First-principles data

## cubic Ti3Rh (Pm-3n)
r2SCAN meta-GGA results
energy of formation: -0.44 eV per atom

## Na2CaCl4 (C2/m)
MACE-MPA-0 (machine-learned potential) results
energy of formation: -2.15 eV per atom

## rhombohedral Hf2WAl3 (R-3m)
r2SCAN+SOC results
energy of formation: -0.40 eV per atom

## triclinic Si4SeS5O2 (P1)
r2SCAN+D3(BJ) results
remark: doubtful: it includes the strain energy of another functional's geometry
energy of formation: -1.25 eV per atom

## hexagonal NbIr3 (P63/mmc)
GAM results
energy of formation: -0.56 eV per atom

## In4Ni4Bi3Sb (P-43m)
SOGGA results
energy of formation: -0.09 eV per atom

## rhombohedral Sn4SiGe5 (R3m)
PBEsol+SOC results
remark: doubtful: it includes the strain energy of another functional's geometry
energy of formation: 0.08 eV per atom

## tetragonal LiZn2InO4 (I-42m)
HSE06 hybrid DFT results
energy of formation: -1.62 eV per atom

## stannite Ag2CdGeSe4 (I-42m)
r2SCAN+SOC results
remark: doubtful: it includes the strain energy of another functional's geometry
energy of formation: -0.37 eV per atom

## rhombohedral LiPbNO (R3m)
DFT-LDA results
energy of formation: -0.61 eV per atom

## trigonal W3VC2Si2 (P3m1)
PET-OMat-S (machine-learned potential) results
energy of formation: -0.11 eV per atom

## trigonal In2GaPSb2 (P3m1)
GGA-PBEsol results
energy of formation: -0.10 eV per atom